bixbyite indium oxide (No. 206), aluminum-aluminum pair (Al<sub>In</sub>–Al<sub>In</sub>), charge +1, spin 1/2, on the In site with 6 O at a mean 2.18 Å and the In site with 6 O at a mean 2.19 Å, about C1 symmetry, nucleus: In with 6 O at 2.13 to 2.25 Å, 3.88 Å from the atom with the most spin by r2SCAN on HSE06 geometries => C<sub>Q</sub>(¹¹⁵In) -88.7 MHz, atomic spin population (Voronoi partitioning) 0.000 electrons